We ran r2SCAN+rVV10 with HSE06 band edges on SrO (100) with a BaNb$_{7}$O$_{9}$ (001) overlayer (remark: this method failed a lab check: a barrier's change between two metals on one substrate) and found that its Φ$_{Bn}$ is 1.35 eV and its Φ$_{Bp}$ is 3.43 eV.
When hexagonal CdS (11-20)/RbLaO$_{2}$ (0001) is calculated with r2SCAN+rVV10 with HSE06 band edges, the valence band offset E$_{v}$(CdS) − E$_{v}$(RbLaO$_{2}$) is -1.92 eV and the conduction band offset E$_{c}$(CdS) − E$_{c}$(RbLaO$_{2}$) is -4.48 eV.